Calculated properties

[r²SCAN] Ti11VSi6 [P-31m] (remark: the magnetic order is undecided): magnetic moment = 0.03 Bohr magnetons per atom
[r2SCAN+rVV10] Ag2InGaSe4 [I-4]: magnetic moment = 0.00 Bohr magnetons per atom
[r2SCANh] In12Ga11Ge2P23 [Pm]: magnetic moment = 0.00 Bohr magnetons per atom
[r²SCAN] TlBa2TaNb2O10 [Cmcm]: magnetic moment = 0.00 Bohr magnetons per atom
[r²SCAN] SrCu2GeSe4 [P3121]: magnetic moment = 0.00 Bohr magnetons per atom
[r2SCAN+rVV10] Mg2Al2Te2SeS2 [P-3m1]: magnetic moment = 0.00 Bohr magnetons per atom
[r²SCAN] KNa2AuO2 [Pnnm]: magnetic moment = 0.00 Bohr magnetons per atom
[r2SCANh] Ag32Po(SO4)8Te7 [R3]: magnetic moment = 0.00 Bohr magnetons per atom
[r²SCAN] Ba4CuScHf2O9Te [P4/nmm]: magnetic moment = 0.00 Bohr magnetons per atom
[r²SCAN] PbCd2HfO6 [R3]: magnetic moment = 0.00 Bohr magnetons per atom
[r2SCAN+U] CrMoO4 [P21/c]: magnetic moment = 0.67 Bohr magnetons per atom
[r²SCAN] Sr6PbGeO2 [Cmcm]: magnetic moment = 0.00 Bohr magnetons per atom